r²SCAN-D4//ωB97X-D3(BJ) gives the gas-phase dissociative ionization e⁻ + ZrCl2(NMe2) → ZrCl(NMe2) + Cl⁺ + 2 e⁻ (remark: not checked against measurements; a ground state's spin is unsure) a thermochemical threshold energy at 0 K of 18.45 eV.
PBE0-D3(BJ)//ωB97X-D3(BJ) gives Cl atom elimination from GeCl2I2 upon gas-phase electron capture to leave the GeClI2⁻ anion (remark: not checked against measurements) a thermochemical threshold energy at 0 K of -0.18 eV.
PBE0-D3(BJ)//ωB97X-D3(BJ) gives dissociative ionization of gaseous OsF by electron impact to give Os + F⁺ + 2 e⁻ (remark: not checked against measurements; includes a large, rough spin-orbit shift) a thermochemical threshold energy at 0 K of 21.87 eV.
B2GP-PLYP-D3(BJ)//ωB97X-D3(BJ) gives the gas-phase dissociative electron attachment e⁻ + BH2(NHMe) → BH2⁻ + NHMe (remark: not checked against measurements; a ground state's spin is unsure) a thermochemical threshold energy at 0 K of 5.65 eV.
r²SCAN-D4//ωB97X-D3(BJ) gives the gas-phase dissociative electron attachment e⁻ + SiH3(iBu) → SiH2(iBu)⁻ + H (remark: not checked against measurements) a thermochemical threshold energy at 0 K of 2.61 eV.
PBE0-D3(BJ)//ωB97X-D3(BJ) predicts that the gas-phase ion-pair formation e⁻ + WMe → W⁺ + CH3⁻ + e⁻ (remark: not checked against measurements) has a thermochemical threshold energy at 0 K of 10.53 eV.
r²SCAN-D4//ωB97X-D3(BJ) predicts that the Fe(CO)2⁺ + H + 2e⁻ channel in electron ionization of gaseous FeH(CO)2 (remark: not checked against measurements; a ground state's spin is unsure) has a thermochemical threshold energy at 0 K of 9.17 eV.
PBE0-D3(BJ)//ωB97X-D3(BJ) gives the gas-phase dissociative electron attachment e⁻ + SnMe3(NHtBu) → SnMe2(NHtBu)⁻ + CH3 (remark: not checked against measurements) a thermochemical threshold energy at 0 K of 1.16 eV.
ωB97M-V//ωB97X-D3(BJ) predicts that the dissociation of an isolated C2HCl3 molecule into CCl2CCl and H⁻ upon capture of a free electron (parent molecule: trichloroethylene) (remark: not checked against measurements) has a thermochemical threshold energy at 0 K of 3.97 eV.
PBE0-D3(BJ)//ωB97X-D3(BJ) gives the SnFI⁺ + F + 2e⁻ channel in electron ionization of gaseous SnF2I (remark: not checked against measurements) a thermochemical threshold energy at 0 K of 12.11 eV.
B2GP-PLYP-D3(BJ)//ωB97X-D3(BJ) gives the gas-phase dissociative ionization e⁻ + AlH2(NHMe) → AlH(NHMe)⁺ + H + 2 e⁻ (remark: not checked against measurements) a thermochemical threshold energy at 0 K of 10.27 eV.
ωB97M-V//ωB97X-D3(BJ) predicts that the gas-phase ion-pair formation e⁻ + Y(EtCp) → Y⁺ + EtCp⁻ + e⁻ (remark: not checked against measurements; a ground state's spin is unsure; spin-contaminated) has a thermochemical threshold energy at 0 K of 8.50 eV.
PBE0-D3(BJ)//ωB97X-D3(BJ) predicts that the gas-phase ion-pair formation e⁻ + ZrF3(NMe2) → ZrF3⁺ + NMe2⁻ + e⁻ (remark: not checked against measurements) has a thermochemical threshold energy at 0 K of 11.27 eV.
B2GP-PLYP-D3(BJ)//ωB97X-D3(BJ) predicts that the gas-phase ion-pair formation e⁻ + InH(OMe) → In(OMe)⁺ + H⁻ + e⁻ (remark: not checked against measurements) has a thermochemical threshold energy at 0 K of 8.55 eV.
CCSD(T)//ωB97X-D3(BJ) gives the gas-phase dissociative ionization e⁻ + SiH2(NMe2)2 → SiH(NMe2)2⁺ + H + 2 e⁻ (remark: not checked against measurements) a thermochemical threshold energy at 0 K of 9.30 eV.
PBE0-D3(BJ)//ωB97X-D3(BJ) predicts that the gas-phase dissociative ionization e⁻ + Mo(OMe)4 → Mo(OMe)3⁺ + OCH3 + 2 e⁻ (remark: not checked against measurements; a ground state's spin is unsure) has a thermochemical threshold energy at 0 K of 9.52 eV.
PBE0-D3(BJ)//ωB97X-D3(BJ) predicts that the gas-phase dissociative ionization e⁻ + TaF5(thf) → TaF4(thf)⁺ + F + 2 e⁻ (thf: tetrahydrofuran) (remark: not checked against measurements) has a thermochemical threshold energy at 0 K of 12.16 eV.
B2GP-PLYP-D3(BJ)//ωB97X-D3(BJ) gives ion-pair dissociation of gaseous W(C6H6) into W⁻ and C6H6⁺ by electron impact (remark: not checked against measurements; a ground state's spin is unsure) a thermochemical threshold energy at 0 K of 10.62 eV.
PBE0-D3(BJ)//ωB97X-D3(BJ) gives the gas-phase ion-pair formation e⁻ + PCl → P⁺ + Cl⁻ + e⁻ (remark: not checked against measurements) a thermochemical threshold energy at 0 K of 10.47 eV.
ωB97M-V//ωB97X-D3(BJ) predicts that H atom elimination from AsH2(CF3) upon gas-phase electron capture to leave the AsH(CF3)⁻ anion (remark: not checked against measurements) has a thermochemical threshold energy at 0 K of 1.18 eV.
CCSD(T)//ωB97X-D3(BJ) gives the gas-phase DEA pathway of AlH(SiH3) with AlH⁻ as the ionic fragment and SiH3 as the neutral fragment (remark: not checked against measurements) a thermochemical threshold energy at 0 K of 1.29 eV.
CCSD(T)//ωB97X-D3(BJ) gives the gas-phase dissociative electron attachment e⁻ + MgH(OH) → Mg(OH) + H⁻ (remark: not checked against measurements) a thermochemical threshold energy at 0 K of 2.25 eV.
B2GP-PLYP-D3(BJ)//ωB97X-D3(BJ) gives the gas-phase DEA pathway of AsH2(NH2) with AsH2⁻ as the ionic fragment and NH2 as the neutral fragment (remark: not checked against measurements) a thermochemical threshold energy at 0 K of 1.53 eV.
CCSD(T)//ωB97X-D3(BJ) gives the gas-phase ion-pair formation e⁻ + ZrH3Cl → ZrH3⁺ + Cl⁻ + e⁻ (remark: not checked against measurements) a thermochemical threshold energy at 0 K of 9.19 eV.
PBE0-D3(BJ)//ωB97X-D3(BJ) gives the gas-phase dissociative electron attachment e⁻ + TaCl5(py) → TaCl4(py)⁻ + Cl (py: pyridine) (remark: not checked against measurements) a thermochemical threshold energy at 0 K of 1.91 eV.
PBE0-D3(BJ)//ωB97X-D3(BJ) gives the gas-phase dissociative ionization e⁻ + C3H6 → C2H3 + CH3⁺ + 2 e⁻ (parent molecule: propene) a thermochemical threshold energy at 0 K of 14.23 eV.
CCSD(T)//ωB97X-D3(BJ) gives the gas-phase ion-pair formation e⁻ + InMe(SiH3) → InMe⁺ + SiH3⁻ + e⁻ (remark: not checked against measurements) a thermochemical threshold energy at 0 K of 7.06 eV.
r²SCAN-D4//ωB97X-D3(BJ) gives the gas-phase DEA reaction e⁻ + NbCl → Nb + Cl⁻ (remark: not checked against measurements) a thermochemical threshold energy at 0 K of 0.94 eV.
r²SCAN-D4//ωB97X-D3(BJ) predicts that the TiCl2(OH)⁺ + Cl + 2e⁻ channel in electron ionization of gaseous TiCl3(OH) (remark: not checked against measurements) has a thermochemical threshold energy at 0 K of 12.44 eV.
ωB97M-V//ωB97X-D3(BJ) predicts that the gas-phase dissociative ionization e⁻ + Mo(CO)2(NH3) → Mo(CO)(NH3) + CO⁺ + 2 e⁻ (remark: not checked against measurements; a ground state's spin is unsure) has a thermochemical threshold energy at 0 K of 15.92 eV.
PBE0-D3(BJ)//ωB97X-D3(BJ) predicts that the gas-phase ion-pair formation e⁻ + PhOMe → Ph⁻ + OCH3⁺ (rearranged) + e⁻ (parent molecule: anisole) (remark: not checked against measurements) has a thermochemical threshold energy at 0 K of 10.60 eV.
ωB97M-V//ωB97X-D3(BJ) predicts that the gas-phase EI fragmentation pathway GeCl2(OH)2 + e⁻ → [GeCl2(OH)]⁺ + OH + 2e⁻ (remark: not checked against measurements) has a thermochemical threshold energy at 0 K of 12.45 eV.